DFT results

formula	space group	case	theory	remark	result	experimental value
hexagonal Na3Ca3GaP4	P63mc, hexagonal	-	DFT (r2SCAN)	-	powder SHG coefficient 15.1 pm/V; maximum SHG coefficient d for parallel pump and harmonic polarizations 24.1 pm/V; Miller coefficient 0.081 pm/V	-
tetragonal CdZnGe2P4	I-4, tetragonal	-	DFT (r2SCAN)	-	theoretical band-gap energy 1.36 eV	-
tetragonal Cu4CdZnSn2S8	P-42m, tetragonal	-	DFT (r2SCAN)	-	average on-site force constant of Cu 58 N/m; average on-site force constant of Cd 102 N/m; average on-site force constant of Zn 92 N/m; average on-site force constant of Sn 205 N/m; average on-site force constant of S 142 N/m	-
monoclinic Ba2Se3	C2/m, monoclinic	-	r2SCAN+rVV10	-	average vibrational frequency of the barium atoms 83 cm^-1; average vibrational frequency of the selenium atoms 110 cm^-1	-
monoclinic PbTi(PO4)2	C2/c, monoclinic	electrons	r2SCAN + spin-orbit coupling	-	thermoelectric power at 600 K and a carrier density of 1e+18 cm⁻³ -778 μV K⁻¹; thermoelectric power at 600 K and a carrier density of 1e+19 cm⁻³ -580 μV K⁻¹; thermoelectric power at 600 K and a carrier density of 1e+20 cm⁻³ -381 μV K⁻¹; thermoelectric power at 600 K and a carrier density of 1e+21 cm⁻³ -181 μV K⁻¹	-
SrSc2S4	Pnma	at 300 K	DFT (r2SCAN)	-	median group speed of heat-carrying modes in the direction of best heat conduction 2.0 km s⁻¹; median heat-carrier lifetime in the most thermally conductive direction 5.1 ps	-
double perovskite LiLa2TaO6	-	-	DFT (r2SCAN)	-	static relative permittivity 30.5	-
orthorhombic SrCaMgSbAs	Cmc21, orthorhombic	-	r2SCAN+rVV10	-	average on-site force constant of Sr 55 N/m; average on-site force constant of Ca 76 N/m; average on-site force constant of Mg 87 N/m; average on-site force constant of Sb 94 N/m; average on-site force constant of As 87 N/m	-
Sr2ZnReO6	I4/m	at 300 K	DFT (r2SCAN)	-	a-axis lattice thermal conductivity 1.9 W/(m K); κ_L along b 1.9 W/(m K); lattice thermal conductivity κ_l in the c direction 2.1 W/(m K)	-
hexagonal Ce3CuGeS7	P63, hexagonal	at 300 K	DFT (r2SCAN)	-	a-axis lattice thermal conductivity 2.0 W/(m K); κ_L along b 2.0 W/(m K); lattice thermal conductivity κ_l in the c direction 2.7 W/(m K)	-
triclinic Ba2WN3	P-1, triclinic	-	DFT (r2SCAN)	-	band center of the strongest IR absorption 750 cm^-1; integrated IR intensity (strongest peak) 1853 km/mol; total IR intensity 4656 km/mol; maximum polar-mode LO frequency ω_LO 882 cm^-1	-
orthorhombic C3H8ON2	Fdd2, orthorhombic	-	DFT (r2SCAN)	-	powder SHG coefficient 1.18 pm/V; maximum SHG coefficient d for parallel pump and harmonic polarizations 1.56 pm/V; Miller coefficient 0.477 pm/V	-
monoclinic Li3Ba2TaN4	C2/c, monoclinic	-	hybrid DFT (HSE06)	-	high-frequency dielectric constant 5.09; refractive index (RI) 2.26; birefringence Δn 0.038; R (below E_g) 0.149; electronic contribution to the polarizability 21.2 Å³ per formula unit	-
rhombohedral SrIn2P2	R-3m, rhombohedral	-	r2SCAN + spin-orbit coupling	The undoped crystal's own electrons and holes change the coefficient by 10 μV/K or more up to 10¹⁸ per cm³ at 900 K, and the second set's often at heavier doping and lower temperature too. Those values hang on the gap, and on giving electrons and holes the same relaxation time. r2SCAN usually makes a gap too narrow. HSE06 gives these bands a gap of 0.95 eV	carrier concentration n = p in the undoped material at 600 K 6.5e+15 per cm³; carrier concentration n = p in the undoped material at 900 K 1.9e+17 per cm³	-
rhombohedral SrZnCr2O8	R-3, rhombohedral	-	DFT (r2SCAN)	-	vibrational contribution to the free energy at 50 K 72 meV/atom; vibrational contribution to the free energy at 100 K 70 meV/atom; vibrational contribution to the free energy at 200 K 59 meV/atom; vibrational contribution to the free energy at 298 K 40 meV/atom; vibrational contribution to the free energy at 600 K -53 meV/atom; vibrational contribution to the free energy at 1000 K -230 meV/atom	-
Mg2TaN3	Cmc21	-	DFT (r2SCAN)	-	band center of the strongest IR absorption 729 cm^-1; integrated IR intensity (strongest peak) 1461 km/mol; total IR intensity 6173 km/mol; maximum polar-mode LO frequency ω_LO 873 cm^-1	-
monoclinic YCuSe2	C2/m, monoclinic	at 300 K	DFT (r2SCAN)	-	κ_lat 2.5 W/(m K); κ_lat without phonon-isotope scattering 2.5 W/(m K); phonon thermal conductivity for a grain size of 100 nm 1.6 W/(m K); thermal diffusivity of the lattice 1.5 mm²/s; C_V 1.72 MJ/(m³ K); heat-capacity-weighted mean anharmonic linewidth relative to frequency (%) 3.4	-
rhombohedral Ca4PtO6	R-3c, rhombohedral	electrons	HSE06 + spin-orbit coupling	-	thermoelectric power at 900 K and a carrier density of 1e+18 cm⁻³ -835 μV K⁻¹; thermoelectric power at 900 K and a carrier density of 1e+19 cm⁻³ -637 μV K⁻¹; thermoelectric power at 900 K and a carrier density of 1e+20 cm⁻³ -439 μV K⁻¹; thermoelectric power at 900 K and a carrier density of 1e+21 cm⁻³ -241 μV K⁻¹	-
sillenite bismuth silicon oxide	-	-	DFT (r2SCAN)	-	elastic stiffness C11 91.1 GPa; elastic stiffness C12 35.0 GPa; elastic stiffness C44 29.9 GPa	C11 129.8 GPa, C12 30.2 GPa, C44 24.7 GPa
monoclinic AgGe2AsSe6	C2/c, monoclinic	at 300 K	r2SCAN+rVV10	-	κ_lat 0.45 W/(m K); κ_lat without phonon-isotope scattering 0.46 W/(m K); phonon thermal conductivity for a grain size of 100 nm 0.42 W/(m K); thermal diffusivity of the lattice 0.29 mm²/s; C_V 1.57 MJ/(m³ K); heat-capacity-weighted mean anharmonic linewidth relative to frequency (%) 5.9	-
monoclinic PtSeO3	P21/m, monoclinic	electrons	HSE06 + spin-orbit coupling	-	thermoelectric power at 300 K and a carrier density of 1e+18 cm⁻³ -624 μV K⁻¹; thermoelectric power at 300 K and a carrier density of 1e+19 cm⁻³ -426 μV K⁻¹; thermoelectric power at 300 K and a carrier density of 1e+20 cm⁻³ -232 μV K⁻¹; thermoelectric power at 300 K and a carrier density of 1e+21 cm⁻³ -75 μV K⁻¹	-
monoclinic Ba2Sc2(B2O5)(BO3)2	C2/c, monoclinic	-	DFT (r2SCAN)	-	RMS atomic displacement (B, a axis, 298 K) 0.078 Å; rms displacement of B along the b axis at 298 K 0.081 Å; u_rms of B along c at 298 K 0.085 Å; RMS atomic displacement (O, a axis, 298 K) 0.102 Å; rms displacement of O along the b axis at 298 K 0.098 Å; u_rms of O along c at 298 K 0.116 Å	-
orthorhombic BaLaON	Pca21, orthorhombic	at 600 K	DFT (r2SCAN)	-	upper cut-off frequency enclosing 50% of the integrated spectral thermal conductivity κ(ω) for 100 nm grains 59 cm^-1; upper cut-off frequency enclosing 90% of the integrated spectral thermal conductivity κ(ω) for 100 nm grains 126 cm^-1	-
monoclinic Zn2Ge2AsP3	C2, monoclinic	-	DFT (r2SCAN)	signs depend on the cell's orientation	second harmonic generation (SHG) coefficient d16 83.3 pm/V; second harmonic generation (SHG) coefficient d23 -75.0 pm/V; second harmonic generation (SHG) coefficient d14 -64.5 pm/V; second harmonic generation (SHG) coefficient d22 2.61 pm/V	-